Calculated properties

dangling bond on a Ga atom bonded to three N, with O added, near the interface of SiO2 on the polar orientations of Al0.25Ga0.75N, in Al0.25Ga0.75N, 0.6 Å from the metal-polar Al0.25Ga0.75N(0001)/SiO2 interface (no. 1)
functional: HISS
remark: one site in one model; the site was built around H, so may be tight; a lower structure may be missing; the passivant also bonds to other atoms; not checked against measurements
binding energy with respect to atomic O (positive = exothermic binding), q = 0 → 0: 3.96 eV
binding energy with respect to atomic O (positive = exothermic binding), q = -1 → -1: 6.78 eV
BE w.r.t. free O atom (positive = bound, midgap EF in Al0.25Ga0.75N): 3.56 eV
energy cost of removing the bound O as a free atom with EF at the conduction band edge of Al0.25Ga0.75N: 6.78 eV

atomic N adsorbed on Ru(0001) precovered with 1.3 cod per nm², 1.59 nm² cell, cod: 1,5-cyclooctadiene
functional: rev-vdW-DF2
remark: this method missed its lab check on clean surfaces
ΔEf [NH3(g)/H2(g) reference]: -0.38 eV

Al diffusion along the Rh(111)/Ti-terminated TiN(111) coincidence interface, 16:13 lattice match, 13.9° rotation, strains of -0.4% and -0.4% in TiN
functional: DFT-r2SCAN
remark: this method missed its lab check; an idealized interface; metastable, as the host can rebuild around the defect
vacancy-mediated migration barrier of substitutional Al on Rh sites along [-101], as an Al–vacancy pair: 1.80 eV
vacancy-mediated migration barrier of substitutional Al on Rh sites along [1-21], as an Al–vacancy pair: 1.80 eV

Ge3≡Ge• dangling bond near the GeO2/Ge(001) interface, 1.5 Å into the Ge from interface 2, total charge 0, reaction: Ge-H + H′2 → Ge-H′ + HH′
functional: r²SCAN + harmonic transition-state theory
remark: one path at one site in one model; only H's modes are counted; no tunnelling; not checked against measurements
hydrogen-to-deuterium isotope effect on the forward reaction rate at 125 °C: 2.5
hydrogen-to-deuterium isotope effect on the forward reaction rate at 400 °C: 2.3
factor by which the reverse reaction is faster with hydrogen than with deuterium at 125 °C: 2.6
factor by which the reverse reaction is faster with hydrogen than with deuterium at 400 °C: 2.3